DFT results

a shorted capacitor of polar (Pca21) ZrO2 (001) between W(110) electrodes, 8 cation planes thick, bcc W strained to fit the film, abrupt single-domain model, polarization counted from cubic fluorite, with 1 O added for each outermost cation at its top interface, polarized toward the top interface by RPBE on r2SCAN+rVV10 geometries (remark: not checked against measurements; includes any change in the interface's reconstruction) -> energy change from the stoichiometric interface (relative to O2 at 0 K, uncorrected) -3.22 eV per O added